formula & system & method & remark & ¹³C isotropic hyperfine parameter a$_{iso}$ [MHz] & anisotropic ¹³C HFC A$_{aniso}$ (A∥ = A$_{iso}$ + 2A_aniso) [MHz] & Voronoi spin population of the atom [electrons] \\
\hline
4H-carborundum & Rh interstitial, 4H polytype, charge +1, spin 1, about C3v symmetry, nucleus: C with 4 Si at 1.87 to 1.99 Å and 1 Rh at 2.32 Å, 2.32 Å from the atom with the most spin, mean of 3 alike & DD-PBE0 on HSE06 geometries & the ground state is unsure & 26.1 & 4.72 & 0.090 \\